Computed values

B3LYP-D4/C-PCM with no outer waters predicts that the aqueous species B(H3SiO4)(OH)3⁻ (tetrahedral, singlet, ligand bound by 1 O, protonated at O ×3; ligand, in any protonation state: silicate) has a d(O–H) of the most positively charged hydrogen of 0.968 angstrom, a zero-point vibrational energy (ZPVE) of 247.9 kJ mol⁻¹ and a coordination number of B of 4. transition-state theory on r2SCAN+rVV10 predicts that the reaction Ru(PhEt)(Et-chd) → C16H21Ru* + H* (by C-H scission; Ru(PhEt)(Et-chd) = (1-ethyl-1,4-cyclohexadiene)(ethylbenzene)ruthenium) on clean W(110) (1.13 nm² cell, gas at 10 Pa) (remark: this method missed its lab check on sticking probabilities; crowded by its periodic images) has a log10(k_rev/s⁻¹) at 250 °C of 4.8 and a lg of the reactive collision probability at the surface at 250 °C of 0.0.